Calculations on a Ga atom (with a share of the trapped electrons; neighbours O at 1.92, 1.94 and 1.97 Å; nearest metal Ga at 2.87 Å; 1.43 Å from the defect) at an O vacancy (charge 0; the missing O was bonded to 4 Ga; nearest metals Ga at 1.4 Å, Ga at 2.0 Å, Ga at 2.1 Å, Ga at 2.2 Å and Ga at 3.4 Å) in a-Ga2O3 with LAK on r2SCAN geometries (remark: such values missed their lab check; a learned potential made the glass) yield a nuclear quadrupole coupling constant C_Q of ⁷¹Ga of -28.4 MHz and a quadrupolar asymmetry parameter ηQ of 0.52.